r2SCAN+rVV10 run on Sc4O [Pm-3m, cubic] finished: N(E) within ~0.4 eV of EF = 1.370 states/eV per atom
r2SCAN run on WCoNi2 [I4/mmm, tetragonal], Cu atom occupying a Ni lattice site, 1 out of 18 finished: N(E) within ~0.4 eV of EF = 0.843 states/eV per atom
LDA run on In2AlSb3 [P1] finished: N(E) within ~0.4 eV of EF = 0.398 states/eV per atom
HISS run on La2Fe2SiGe3 [Pm, monoclinic] finished: N(E) within ~0.4 eV of EF = 0.341 states/eV per atom
GFN1-xTB (tight binding) run on TaW3S4Se4 [Cm, monoclinic], As atom occupying a Se lattice site (site 4 of 4), 1 out of 8 finished: N(E) within ~0.4 eV of EF = 0.284 states/eV per atom
r2SCAN run on AgCu3Al6 [P3m1, trigonal], Sn atom occupying an Al lattice site (site 4 of 6), 1 out of 24 finished: N(E) within ~0.4 eV of EF = 0.254 states/eV per atom
r2SCAN run on HfZrRu2Co8 [P-4m2] finished: N(E) within ~0.4 eV of EF = 0.988 states/eV per atom, degree of spin polarisation around EF = -55.03 %, highest spin moment of any atom = 1.777 μ_B, ΔE_mix vs. F-43m ZrRuCo4 and F-43m HfRuCo4 = 0.235 meV atom⁻¹
mBEEF run on ZrNi2Si2 [I4/mmm, tetragonal], Ga atom occupying a Ni lattice site, 1 out of 10 finished: N(E) within ~0.4 eV of EF = 0.447 states/eV per atom
HSE06 run on Ca3Pt4Zn7 [P-1, triclinic], Cd atom occupying a Zn lattice site (next to 3 Pt and 5 Zn), 1 out of 14 finished: N(E) within ~0.4 eV of EF = 0.319 states/eV per atom
HSE06 run on CaAg2TeSe4 [Imma, orthorhombic] finished: N(E) within ~0.4 eV of EF = 0.218 states/eV per atom
TASK run on In6Sn7 [R-3m, rhombohedral] finished: N(E) within ~0.4 eV of EF = 0.431 states/eV per atom
r2SCAN+rVV10+SOC run on SrCuBi [P-6m2, hexagonal] finished: N(E) within ~0.4 eV of EF = 0.240 states/eV per atom
HSE06 run on VRh2Ga [P4/mmm, tetragonal], neutral vacant Ga site, 32-atom supercell finished: N(E) within ~0.4 eV of EF = 0.599 states/eV per atom
r2SCAN run on Ta2MoCo9 [P-3m1], neutral Ta vacancy, 36-atom cell (remark: doubtful: the average over energy may be far from the value at the Fermi level itself, and can even change the other way) finished: N(E) within ~0.4 eV of EF = 0.997 states/eV per atom
PBEsol run on CrRh2Sn [P4/mmm], Pt substituting for Rh, 1 in 16 finished: N(E) within ~0.4 eV of EF = 0.758 states/eV per atom, degree of spin polarisation around EF = 51.54 %, cell spin magnetic moment = 28.49 μ_B, highest spin moment of any atom = 3.170 μ_B
LDA run on Sc3TaNb2C6 [C2/m, monoclinic], neutral Nb-on-Sc antisite defect (site 2 of 2), 36-atom supercell finished: N(E) within ~0.4 eV of EF = 0.203 states/eV per atom
PBEsol run on Nb3Ir [Pm-3n, cubic], Re atom occupying an Ir lattice site, 1 out of 8 finished: N(E) within ~0.4 eV of EF = 0.745 states/eV per atom
r2SCAN+rVV10 run on Hf2TiPt2Ni2As4 [Pm, monoclinic], Pd atom occupying a Ni lattice site (9-fold site), 1 out of 6 finished: N(E) within ~0.4 eV of EF = 0.328 states/eV per atom
r2SCAN+SOC run on BaMg6Sn2 [P4/mmm, tetragonal], Ag atom occupying a Mg lattice site (14-fold site), 1 out of 24 finished: N(E) within ~0.4 eV of EF = 0.306 states/eV per atom
optPBE-vdW run on Ruddlesden–Popper Sr4Cr3O10, N atom occupying an O lattice site (site 2 of 4), with 10% nitrogen (remark: not the ground state) finished: N(E) within ~0.4 eV of EF = 0.372 states/eV per atom, degree of spin polarisation around EF = 89.16 %, cell spin magnetic moment = 4.953 μ_B, highest spin moment of any atom = 2.025 μ_B
PBEsol run on Ba2NiP [R3m, rhombohedral], neutral vacant Ba site (site 2 of 2), 28-atom supercell finished: N(E) within ~0.4 eV of EF = 0.674 states/eV per atom
PBEsol run on Sn6Ge9Si [Cm] (remark: doubtful: it relaxed to a cell whose proportions differ from the given one's by over 8%) finished: N(E) within ~0.4 eV of EF = 0.145 states/eV per atom
PBEsol run on IrCo2NiAl4 [R-3m, rhombohedral], Zn atom occupying an Al lattice site (next to 6 Al, 4 Co, 3 Ir and 1 Ni), 1 out of 16 finished: N(E) within ~0.4 eV of EF = 0.476 states/eV per atom, degree of spin polarisation around EF = 7.59 %, cell spin magnetic moment = 4.498 μ_B, highest spin moment of any atom = 0.454 μ_B
r2SCAN run on HfFe4Al [F-43m, cubic], W atom occupying a Hf lattice site, 1 out of 4 finished: N(E) within ~0.4 eV of EF = 0.636 states/eV per atom, degree of spin polarisation around EF = -2.93 %, cell spin magnetic moment = 29.84 μ_B, highest spin moment of any atom = 2.259 μ_B
PBEsol run on Y2TaPd9 [P4/mmm, tetragonal], neutral vacant Y site, 24-atom supercell finished: N(E) within ~0.4 eV of EF = 0.563 states/eV per atom
optB88-vdW run on manganese mononitride [I4/mmm, tetragonal] finished: N(E) within ~0.4 eV of EF = 0.624 states/eV per atom, highest spin moment of any atom = 2.862 μ_B; vs experiment: MnN (θ, tetragonally distorted rocksalt, I4/mmm): ordered moment 3.3 μB (for Mn, 298 K, neutron powder diffraction)
r2SCAN run on ScZrSnC [P-6m2, hexagonal], P atom occupying a C lattice site, 1 out of 8 finished: N(E) within ~0.4 eV of EF = 0.336 states/eV per atom
r2SCAN+SOC run on β-Ti3Au [Pm-3n], Cd substituting for Au, 1 in 16 finished: N(E) within ~0.4 eV of EF = 0.972 states/eV per atom
SOGGA11 run on BaCo2N2 [I4/mcm, tetragonal], O atom occupying a N lattice site, 1 out of 12 finished: N(E) within ~0.4 eV of EF = 0.366 states/eV per atom
PBEsol run on ZrTiGeSi3 [C2221, orthorhombic] finished: N(E) within ~0.4 eV of EF = 0.376 states/eV per atom
PBEsol run on MgSc6Cu5 [Cmmm, orthorhombic], neutral Sc-on-Cu antisite defect (site 3 of 3), 36-atom supercell finished: N(E) within ~0.4 eV of EF = 0.988 states/eV per atom
r2SCAN+rVV10 run on Mo3Al8 [C2/m], Ti substituting for Mo (12-fold site), 1 in 9 finished: N(E) within ~0.4 eV of EF = 0.330 states/eV per atom